First-principles data

- zinc-blende CdSe (F-43m): a calculation of effective masses (r2SCAN on HSE06's structure, without spin-orbit coupling) (remark: or more) electrons' least distance to the next band, among the states near their edge 5.00 eV, electrons' distance to the next band at their edge 5.00 eV